First-principles data

Compound  System  Method  Remark  Result
scission of surface-bound Mo(C6H6)(CO)3 into surface-bound Mo(CO)3 and C6H6 on Mo(110) predosed with O to 11.4 atoms/nm²  1.75 nm² cell  harmonic transition-state theory on r2SCAN+rVV10//rev-vdW-DF2  the same calculation in rev-vdW-DF2 missed its lab check on clean surfaces' barriers; the layer rearranges into a higher form than its reference, and a lower one may exist; the layer has a lower arrangement that the search missed; the surface itself rearranges; only an estimate, as no saddle converged  log10 of the forward rate constant in s⁻¹ (200 °C) -15.4; log10 of the forward rate constant in s⁻¹ (300 °C) -10.3; log10 of the forward rate constant in s⁻¹ (400 °C) -6.8; log10 of the backward rate constant in s⁻¹ (300 °C, per site at unit coverages) -10.0
reaction Ru(C2H5)Cp(CO)2* + O* → Ru(CH3CH)Cp(CO)2* + OH* on Ru(10-11)  -  harmonic transition-state theory on RPBE//rev-vdW-DF2  -  log10 of the forward rate constant in s⁻¹ (200 °C, per site at unit coverages) -2.9; log10 of the forward rate constant in s⁻¹ (300 °C, per site at unit coverages) -0.2; log10 of the forward rate constant in s⁻¹ (400 °C, per site at unit coverages) 1.8; log10 of the backward rate constant in s⁻¹ (300 °C, per site at unit coverages) -7.0
*Ta(CH3)3Cl2 → *Ta(CH3)3Cl + *Cl on Al3Ta(110) (Al-terminated)  -  harmonic transition-state theory on r2SCAN+rVV10//rev-vdW-DF2  the same calculation in rev-vdW-DF2 missed its lab check on barriers; an adsorbed state has a lower form, perhaps behind a barrier  log10 of the forward rate constant in s⁻¹ (200 °C) 8.2; log10 of the forward rate constant in s⁻¹ (300 °C) 8.8; log10 of the forward rate constant in s⁻¹ (400 °C) 9.3
the reaction Ir(MeCp)(cod)* + O* → Ir(cod)* + cyclo[C(CH3)(O)CHCHCHCH]* on Ir(111)  cod: 1,5-cyclooctadiene  harmonic transition-state theory on r2SCAN+rVV10//rev-vdW-DF2  the same calculation in rev-vdW-DF2 missed its lab check on barriers; the path may rise further; only an estimate, as no saddle converged  log10 of the forward rate constant in s⁻¹ (200 °C, per site at unit coverages) 7.0; log10 of the forward rate constant in s⁻¹ (300 °C, per site at unit coverages) 7.8; log10 of the forward rate constant in s⁻¹ (400 °C, per site at unit coverages) 8.4; log10 of the backward rate constant in s⁻¹ (300 °C, per site at unit coverages) -14.1
the reaction SiI2OCH(CH2N(CH3)2)(CH3)* → SiIOCH(CH2N(CH3)2)(CH3)* + I* on Si-terminated NiSi2(111)  -  harmonic transition-state theory on rev-vdW-DF2  this method missed its lab check on barriers  log10 of the forward rate constant in s⁻¹ (200 °C) 7.0; log10 of the forward rate constant in s⁻¹ (300 °C) 8.0; log10 of the forward rate constant in s⁻¹ (400 °C) 8.7; log10 of the backward rate constant in s⁻¹ (300 °C, per site at unit coverages) 7.9
CH2C(O)CHC(C)O(a) → CHC(O)CHC(C)O(a) + H(a) on the Rh(211) facet  -  harmonic transition-state theory on rev-vdW-DF2  this method missed its lab check on barriers  log10 of the forward rate constant in s⁻¹ (200 °C) 5.3; log10 of the forward rate constant in s⁻¹ (300 °C) 6.6; log10 of the forward rate constant in s⁻¹ (400 °C) 7.6; log10 of the backward rate constant in s⁻¹ (300 °C, per site at unit coverages) 6.9
elementary step *SiF2I → *SiFI + *F on the Si/Ti-terminated (131) facet of TiSi2 (C54 structure, a < b < c)  -  harmonic transition-state theory on rev-vdW-DF2  this method missed its lab check on barriers  log10 of the forward rate constant in s⁻¹ (200 °C) 5.8; log10 of the forward rate constant in s⁻¹ (300 °C) 7.0; log10 of the forward rate constant in s⁻¹ (400 °C) 7.8; log10 of the backward rate constant in s⁻¹ (300 °C, per site at unit coverages) 2.2
the reaction cyclo[CH(SiCl3)CHCHCHCH]* → cyclo[CH(SiCl2)CHCHCHCH]* + Cl* on Si-terminated PtSi(011) (axes b < a < c)  -  harmonic transition-state theory on optB88-vdW//rev-vdW-DF2  the same calculation in rev-vdW-DF2 missed its lab check on barriers  log10 of the forward rate constant in s⁻¹ (200 °C) 1.7; log10 of the forward rate constant in s⁻¹ (300 °C) 3.7; log10 of the forward rate constant in s⁻¹ (400 °C) 5.1; log10 of the backward rate constant in s⁻¹ (300 °C, per site at unit coverages) -4.5; log10 of the reaction probability per collision from the gas (300 °C) 0.0
elementary step CCC* → C2* + C* on CoAl(110) with mixed Al/Co termination  -  harmonic transition-state theory on rev-vdW-DF2  this method missed its lab check on barriers; the program warned about an electronic state  log10 of the forward rate constant in s⁻¹ (200 °C) 0.1; log10 of the forward rate constant in s⁻¹ (300 °C) 2.3; log10 of the forward rate constant in s⁻¹ (400 °C) 3.8; log10 of the backward rate constant in s⁻¹ (300 °C, per site at unit coverages) 3.2
Al(C2H5)3* + RuF5* -> Al(C2H5)3F* + RuF4* on Al-terminated RuAl (100)  -  harmonic transition-state theory on r2SCAN+rVV10//rev-vdW-DF2  the same calculation in rev-vdW-DF2 missed its lab check on barriers; a lower minimum lies just before the saddle; only an estimate, as no saddle converged; further bonds break past the saddle  log10 of the forward rate constant in s⁻¹ (200 °C, per site at unit coverages) 10.3; log10 of the forward rate constant in s⁻¹ (300 °C, per site at unit coverages) 10.8; log10 of the forward rate constant in s⁻¹ (400 °C, per site at unit coverages) 11.2
reaction N2* → 2 N* on Si-terminated tetragonal MoSi2(112) precovered with 16.9 Si per nm²  1.24 nm² cell  harmonic transition-state theory on RPBE//rev-vdW-DF2  the surface itself rearranges; the layer rearranges into a lower form than its reference; the layer has a lower arrangement that the search missed; counts from the reactant's rearranged layer  log10 of the forward rate constant in s⁻¹ (200 °C) -1.5; log10 of the forward rate constant in s⁻¹ (300 °C) 0.3; log10 of the forward rate constant in s⁻¹ (400 °C) 1.5; log10 of the backward rate constant in s⁻¹ (300 °C, per site at unit coverages) -2.3
the reaction CH2NC(CH3)NC* → CHNC(CH3)NC* + H* on Ni(111)  -  harmonic transition-state theory on r2SCAN+rVV10//rev-vdW-DF2  the same calculation in rev-vdW-DF2 missed its lab check on barriers  log10 of the forward rate constant in s⁻¹ (200 °C) 9.7; log10 of the forward rate constant in s⁻¹ (300 °C) 10.3; log10 of the forward rate constant in s⁻¹ (400 °C) 10.7; log10 of the backward rate constant in s⁻¹ (300 °C, per site at unit coverages) 7.5